formula	system	method	remark	relative enthalpy ΔH at 298 K (isolated reactants taken as zero) [kJ mol⁻¹]
the reactant complex of the gas-phase protolysis Al(CH3O)(CH3)2 + CH3OH → Al(CH3O)2(CH3) + CH4	singlet	r2SCAN-D4//ωB97X-D3(BJ)	not checked against measurements	-84.8
reactant complex of the gas-phase ligand exchange Mo((CH3)3CN)2Cl2 + Al(CH3)3 → Mo((CH3)3CN)2(CH3)Cl + Al(CH3)2Cl	spin singlet	r2SCAN-D4//ωB97X-D3(BJ)	not checked against measurements	-81.7
the reactant complex of the gas-phase abstraction Ni(tmeda)Cl2 + F → Ni(CH3N(CH3)CH2CHN(CH3)CH3)Cl2 + HF	doublet; tmeda: tetramethylethylenediamine	PBE0-D3(BJ)//ωB97X-D3(BJ)	not checked against measurements; spin-contaminated	-184.9
the reactant complex of the gas-phase abstraction Pt(MeCp)(CH3)3 + CF3 → Pt(MeCp)(CH2)(CH3)2 + CHF3	doublet	PW6B95-D3(BJ)//ωB97X-D3(BJ)	not checked against measurements	-7.1
intermediate formed when Ti(CH$_3$)$_2$Br$_2$ undergoes gas-phase ligand exchange with Al(CH$_3$)$_3$ to yield Ti(CH$_3$)$_3$Br and Al(CH$_3$)$_2$Br	spin singlet, original and newly formed bonds coexisting	PBE0-D3(BJ)//ωB97X-D3(BJ)	not checked against measurements	-33.4
the product complex of the gas-phase protolysis Rh(CH2CHCH2)3 + PH3 → Rh(CH2CHCH2)2(PH2) + CH3CHCH2	singlet	r2SCAN-D4//ωB97X-D3(BJ)	not checked against measurements	-48.0
intermediate formed when MoOCl$_3$ undergoes gas-phase ligand exchange with Zn(C$_2$H$_5$)$_2$ to yield MoO(C$_2$H$_5$)Cl$_2$ and Zn(C$_2$H$_5$)Cl	doublet, with both the old and the new bonds, off the path	PW6B95-D3(BJ)//ωB97X-D3(BJ)	not checked against measurements	-71.8
post-reaction complex of the ligand exchange Al(C$_2$H$_5$)$_2$(CH$_3$) + Zn(C$_2$H$_5$)$_2$ → Al(C$_2$H$_5$)$_3$ + Zn(C$_2$H$_5$)(CH$_3$) in the gas phase	spin singlet	PBE0-D3(BJ)//ωB97X-D3(BJ)	not checked against measurements	-55.1
an intermediate of the gas-phase protolysis SiH(N(CH3)2)3 + HBr → SiHBr(N(CH3)2)2 + HN(CH3)2	singlet, whose only reacting bonds are the old Si-N and the new H-N	PBE0-D3(BJ)//ωB97X-D3(BJ)	not checked against measurements	-65.6
product complex of the gas-phase ligand exchange Ti(CH3)2Cp2 + BH3 → TiH(CH3)Cp2 + BH2CH3	spin singlet	PW6B95-D3(BJ)//ωB97X-D3(BJ)	not checked against measurements	-187.7
pre-reactive complex in the gas-phase reaction of NbBr$_5$ with CH$_3$CH(CH$_3$)OH forming Nb(CH$_3$CH(CH$_3$)O)Br$_4$ and HBr	spin singlet	PBE0-D3(BJ)//ωB97X-D3(BJ)	not checked against measurements	-79.7
product complex of the gas-phase abstraction Ru(Me-amd)2(CO)2 + OH → Ru(CH3NC(CH2)NCH3)(Me-amd)(CO)2 + H2O	doublet; Me-amd: N,N'-dimethylacetamidinate	ωB97M-V//ωB97X-D3(BJ)	not checked against measurements	-111.5